DFT results

With PBEsol, we obtain for hexagonal MoAs (11-20) in P6_3/mmc (6.6 Å thick) a surface energy of 1.84 J/m². Calculations on orthorhombic GeSc2Se2Te2 (100) in Imm2 (8.4 Å thick) with LDA (remark: doubtful: it includes the strain energy of another functional's geometry) yield a surface energy of 0.40 J/m².